According to r2SCAN meta-GGA, MgPb2SnTe4 (#10) has an energy of formation of -0.55 eV per atom.

According to DFT (PBEsol), Li2ZrSe3 (#12) has an energy of formation of -1.34 eV per atom.

According to r2SCAN meta-GGA, Sn3SeTe2 (#15) has an energy of formation of -0.30 eV per atom.

At the rSCAN level, CsRbLi2Br4 (Amm2) (remark: doubtful: it includes the strain energy of another functional's geometry) shows an energy of formation of -1.96 eV per atom.

According to r2SCAN meta-GGA, AgCa2GaSe4 (I-42m) has an energy of formation of -1.24 eV per atom.

According to DFT-LDA, MgZrAg (#194) has an energy of formation of -0.13 eV per atom.

According to PET-OMat-S (machine-learned potential), Ba2CdBi2 (#36) has an energy of formation of -0.74 eV per atom.

At the r2SCAN meta-GGA level, Ag4LiI5 (#166) shows an energy of formation of -0.61 eV per atom.

At the HSE06 hybrid DFT level, GeBi2Se4 (R3m) (remark: doubtful: it includes the strain energy of another functional's geometry) shows an energy of formation of -0.29 eV per atom.

At the SCAN+rVV10 level, Ti2Pt2S3Se5 (#6) (remark: doubtful: it includes the strain energy of another functional's geometry) shows an energy of formation of -0.91 eV per atom.

According to HSE06 hybrid DFT, TaNbZn2 (#123) (remark: doubtful: it includes the strain energy of another functional's geometry) has an energy of formation of -0.05 eV per atom.

According to DFT-LDA, Mn3ReGa4Si4 (#107) (remark: doubtful: it includes the strain energy of another functional's geometry) has an energy of formation of -0.32 eV per atom.

According to r2SCAN meta-GGA, IrNiSi2 (#25) has an energy of formation of -0.50 eV per atom.

According to DFT (PBEsol), MoSiC2 (#186) has an energy of formation of 0.28 eV per atom.

At the HSE06 hybrid DFT level, CoRh2In (#225) shows an energy of formation of -0.51 eV per atom.

According to DFT (PBEsol), LuCoZn (Imma) has an energy of formation of -0.30 eV per atom.

According to HSE06 hybrid DFT, Ba2IrH5 (#107) has an energy of formation of -0.66 eV per atom.

According to r²SCAN+rVV10, VWIrNi (Pmmm) has an energy of formation of -0.27 eV per atom.

According to DFT-LDA, MgCdZn2Se4 (#121) (remark: doubtful: it includes the strain energy of another functional's geometry) has an energy of formation of -0.74 eV per atom.

At the DFT (PBEsol) level, AlB3AsSb3 (#25) shows an energy of formation of 0.27 eV per atom.

At the PET-OMat-S (machine-learned potential) level, TaNb5 (#65) shows an energy of formation of 0.00 eV per atom.

According to RPA@r²SCAN, ScNi4Cu (#216) has an energy of formation of -0.30 eV per atom.

According to PET-OMAD-S (machine-learned potential), LiYS2 (#166) has an energy of formation of -1.92 eV per atom.

At the HSE06 hybrid DFT level, IrRhP2S2 (#4) shows an energy of formation of -0.96 eV per atom.